We ran DD-r²SCAN on Co at the In position in bixbyite In2O3 (Ia-3) (on In bonded to 6 O at 2.18 Å on average, magnetization 3 μB per cell at charge +1 and 4 μB per cell at charge 0, not the lowest-energy form at charge +1) (remark: the host also self-traps holes; such barriers missed their lab check, and real ones can be far lower) and found that its Marcus barrier for hole capture in charge state 0 is 0.00 eV.
We ran r²SCAN with HSE06 band edges on Li at the B position in B1 N1 (F-43m) (remark: may be too deep; the host's gap may be too narrow) and found that its (0/+) charge transition level above the VBM is 0.73 eV and its (0/+) charge transition level below the CBM is 5.06 eV.